According to DFT (LDA), a neutral Ag-on-In antisite in double perovskite Cs2AgInBr6 (Fm-3m) (40-atom cell, from the pure elements) (remark: doubtful: it includes the strain energy of another functional's geometry) has a formation energy E_f of 2.56 eV.
According to SevenNet-l3i5 (machine-learned potential), a neutral Zr vacancy in ordered Hf0.5Zr0.5O2 (Pc) (24-atom cell, chemical potentials of the pure elements) has a formation energy E_f of 15.60 eV.
At the PET-OMAD-S (machine-learned potential) level, a neutral Si vacancy in β-tin Si (I41/amd) (32-atom cell, from the pure elements) shows a formation energy E_f of 1.15 eV. When Si (diamond, Fd-3m) is measured, the vacancy formation energy is 3.85 eV.
At the DFT-PBEsol level, a neutral Ge vacancy in NaAlGe (P4/nmm) (24-atom cell, from the pure elements) (remark: doubtful: it includes the strain energy of another functional's geometry) shows a formation energy E_f of 1.50 eV.
According to r2SCAN+D3(BJ)-ATM, a neutral Li interstitial in Cd5SSe4 (Imm2) (30-atom cell, from the pure elements) (remark: doubtful: it includes the strain energy of another functional's geometry) has a formation energy E_f of -0.40 eV.
According to MACE-MPA-0 (machine-learned potential), a neutral As vacancy in CuAu-ordered In0.5Al0.5As (32-atom cell, chemical potentials of the pure elements) has a formation energy E_f of 2.47 eV.
At the PBE+D3(BJ) level, the neutral H interstitial in ordered In0.5Ga0.5AlO3 (Cm) (30-atom cell, chemical potentials of the pure elements) (remark: doubtful: it includes the strain energy of another functional's geometry) shows a formation energy E_f of 1.24 eV.
According to r2SCAN+rVV10, a neutral N interstitial in WC-type NbN (P-6m2) (36-atom cell, Nb-rich) (remark: doubtful: it includes the strain energy of another functional's geometry) has a formation energy E_f of 8.00 eV.
At the vdW-DF-cx level, a neutral O vacancy in Ca4PBiO (I4mm) (35-atom cell, chemical potentials of the pure elements) (remark: doubtful: it includes the strain energy of another functional's geometry) shows a formation energy E_f of 6.87 eV.
At the MACE-MPA-0+D3(BJ) (machine-learned potential) level, a neutral Mg vacancy (site 3 of 3) in Mg5ZnO6 (Cmmm) (24-atom cell, chemical potentials of the pure elements) shows a formation energy E_f of 7.50 eV.
According to AM05, a neutral Sr vacancy in SrMg2 (P63/mmc) (36-atom supercell, Mg-rich conditions) (remark: doubtful: it includes the strain energy of another functional's geometry) has a formation energy E_f of 1.27 eV.
According to PET-MAD-S 1.6 (machine-learned potential), a neutral Zr vacancy (site 4 of 4) in Hf2Zr4CN5 (P3m1) (36-atom cell, chemical potentials of the pure elements) has a formation energy E_f of 2.75 eV.
According to WC, a neutral Te vacancy (next to 4 Ca and 2 Pb) in CaPbTe2 (P4/mmm) (32-atom cell, chemical potentials of the pure elements) (remark: doubtful: it includes the strain energy of another functional's geometry) has a formation energy E_f of 3.48 eV.
According to DFT-PBEsol, a neutral W-on-Nb antisite in W2Nb2AsP3 (Fmm2) (24-atom cell, from the pure elements) has a formation energy E_f of 1.38 eV.
At the MACE-MPA-0+D3(BJ) (machine-learned potential) level, a neutral S vacancy (site 3 of 7) in ordered HfPtS3.5Se0.5 (P1) (24-atom cell, chemical potentials of the pure elements) shows a formation energy E_f of 1.98 eV.
According to PBEsol+D3(BJ), a neutral P vacancy (site 6 of 6) in GaAl5P6 (Pm) (24-atom cell, chemical potentials of the pure elements) (remark: doubtful: it includes the strain energy of another functional's geometry) has a formation energy E_f of 4.05 eV.
According to PBE+D3(BJ), a neutral Ga antisite on the Te site (site 2 of 2) in In5GaTe2Se4 (P3m1) (36-atom cell, chemical potentials of the pure elements) has a formation energy E_f of 1.83 eV.
According to DFT-r2SCAN, the neutral O interstitial in half-Heusler LuNiSb (24-atom cell, chemical potentials of the pure elements) has a formation energy E_f of -1.48 eV.
According to PET-OMat-S+D3(BJ) (machine-learned potential), a neutral Ga antisite on the S site in ordered GaTe0.5S0.5 (P-6m2) (biaxial ε_∥ = +1.5%, (0001) plane in the ordered lattice's basis, cell size 32 atoms, μ_i at pure-element values) has a formation energy E_f of 2.45 eV.
At the SevenNet-l3i5 (machine-learned potential) level, a neutral Zr antisite on the Hf site (site 3 of 4) in MgHf2Zr (Pmm2) (24-atom cell, chemical potentials of the pure elements) shows a formation energy E_f of -0.01 eV.
According to DFT-r2SCAN, a neutral N vacancy (site 6 of 8) in ordered In0.375Ga0.25Al0.375N (P3m1) (48-atom cell, chemical potentials of the pure elements) has a formation energy E_f of 3.39 eV.
According to optB86b-vdW, a neutral S vacancy (next to 3 Ti) in TiSnS4 (P-3m1) (24-atom cell, chemical potentials of the pure elements) (remark: doubtful: it includes the strain energy of another functional's geometry) has a formation energy E_f of 2.66 eV.
According to MACE-MPA-0 (machine-learned potential), a neutral Nb vacancy in ordered Ba0.5Sr0.5NbO3 (Fm-3m) (30-atom cell, chemical potentials of the pure elements) has a formation energy E_f of 2.36 eV.
According to DFT-r2SCAN, a neutral C interstitial in MoSiC2 (P63mc) (32-atom cell, from the pure elements) (remark: doubtful: it includes the strain energy of another functional's geometry) has a formation energy E_f of 1.89 eV.